DFT results

At the DFT-r2SCAN level, Ti₂CuZn₆ (No. 65) shows a net spin moment of 0.00 μB/atom.
According to r2SCAN+U, Ca₂MnF₆ (No. 136) has a net spin moment of 0.56 μB/atom.